GGA-PBE gives PtAuZn2Ge2 (space group R-3m) a computed energy band gap of 0.0 eV.

r²SCAN predicts that LiAg7 (space group Fm-3m) has a computed energy band gap of 0.0 eV.

HSE predicts that sulvanite Cu3NbTe4 (space group P-43m) has a computed energy band gap of 1.5 eV.

r²SCAN predicts that Fe7Co6Ni (space group P2/m) (+0.5% biaxial strain in the (001) plane) has a computed energy band gap of 0.0 eV.

Experimentally, MgF2 (P42/mnm) has an optical gap of 11.8 eV (single crystal, approximate one-photon absorption edge). HSE06@PBE predicts that rutile MgF2 (space group P42/mnm) has a computed energy band gap of 9.3 eV.

mBJ predicts that HgZnSeTe (space group P3m1) (on the lattice of CdZnSeTe) has a computed energy band gap of 0.7 eV.

vdW-DF gives WTiC (space group R3m) a computed energy band gap of 0.0 eV.

r²SCAN predicts that Ni3ZnO4 (space group Pm-3n) has a computed energy band gap of 0.0 eV.